BaCu2Zn3 (Cmcm) by r2SCAN meta-GGA => Vzz at the Ba nucleus -10.6 ×10²¹ V/m², asymmetry parameter η of the Ba EFG tensor 0.06, modulus of the barium nuclear quadrupole coupling e²Qq/h 60.6 MHz, highest Ba NQR frequency 30.3 MHz, Vzz at the Cu nucleus -2.46 ×10²¹ V/m², asymmetry parameter η of the Cu EFG tensor 0.43